| Crystal | Symmetry | Method | Result |
|---|---|---|---|
| Br3 Cl1 Cs2 Pb1 | Immm | r2SCAN+rVV10 | bromine 4p band centre (filled states only, valence band top at zero) -1.95 eV; Cl 3p orbital occupancy per atom 5.6; chlorine 3p band centre (filled states only, valence band top at zero) -2.83 eV |
| La6 N1 O5 | C2/m | r²SCAN | ε″ (interband, 3 eV) 1.4; ε″ (interband, 5 eV) 1.4 |
| La4BCl4 | C2/m | r2SCAN+rVV10 | mean atomic volume 26.9 A^3/atom |
| chromium diphosphide | C2/m | r²SCAN | reflectance (λ = 450 nm) 48 %; reflectance (λ = 550 nm) 47 %; reflectance (λ = 633 nm) 45 %; reflectance (λ = 650 nm) 45 % |
| Br6 Pb4 S1 | Cm | r2SCAN+rVV10 | mean atomic volume 30.5 A^3/atom |
| Ag3 F14 Zr2 | P-1 | r²SCAN | Ag 4d orbital occupancy per atom 9.3; silver 4d band centre (filled states only, valence band top at zero) -2.11 eV; Zr 4d orbital occupancy per atom 1.5; zirconium 4d band centre (filled states only, valence band top at zero) -4.18 eV; F 2p orbital occupancy per atom 5.6; fluorine 2p band centre (filled states only, valence band top at zero) -3.16 eV |
| AgPbFeF6 | P42nm | r2SCAN+U | electron DOS effective mass 30 m₀; effective density of states for electrons at T = 300 K 4e+21 cm^-3; E(next same-spin CB) − E(lowest CB) 0.00 eV; mh* 8.5 m₀; density-of-states mass md* for holes 16 m₀; Nv at 300 K 1.6e+21 cm^-3 |
| Li4AlRuO6 | C2 | r²SCAN | maximum local spin magnetic moment μ_spin within a sphere 1.59 Bohr magnetons |
| La2 Rh2 Sb1 | Immm | r²SCAN | lightness in the CIE L*a*b* color space 75; CIE a* -1; color parameter b* 2; chroma in the CIE L*a*b* colour space 2 |
| C6H5F3N2OS | Pnma | r2SCAN+rVV10 shifted to the HSE06 gap | long-wavelength refractive index 1.75; optical dielectric constant 3.06; index of refraction at 589 nm 1.80; long-wavelength refractive-index anisotropy 0.368; Δn at 589 nm 0.425; Abbe's number 18 |
| Au2 In5 Sr1 | Immm | r²SCAN | C11 87.1 GPa; C12 40.3 GPa; C13 34.8 GPa; C22 116 GPa; C23 46.7 GPa; C33 94.8 GPa |
| Ga1 Rh2 Zn2 | P4/mbm | r²SCAN | mean Rh Bader volume 17.7 Å³; mean Zn Bader volume 12.6 Å³; mean Ga Bader volume 13.7 Å³ |
| Ga2 Hf1 Ni1 | I4mm | r²SCAN | real part of the dielectric function at 633 nm 8.3; imaginary permittivity ε″ at 633 nm 23 |
| titanium iodate | P-1 | r2SCAN shifted to the HSE06 gap | long-wavelength refractive index 2.10; optical dielectric constant 4.43; index of refraction at 589 nm 2.18; long-wavelength refractive-index anisotropy 0.211; Δn at 589 nm 0.246; Abbe's number 19 |
| Pt4 Rh1 Ti1 | C2/m | r²SCAN | lightness in the CIE L*a*b* color space 85; CIE a* 0.00; color parameter b* -2; chroma in the CIE L*a*b* colour space 2 |
| Ga2 In1 Sn1 | P4/mmm | r²SCAN | reflectance (λ = 450 nm) 89 %; reflectance (λ = 550 nm) 88 %; reflectance (λ = 633 nm) 88 %; reflectance (λ = 650 nm) 89 % |